{"formula": "Si(111) bearing one H per top Si atom, following adsorption of 1.7 HCl per nm²", "case": "1.15 nm² slab cell", "xc": "r²SCAN+rVV10", "remark": "a rebuilt layer, which a real surface needn't reach", "number of severed backbonds in the slab cell": 2}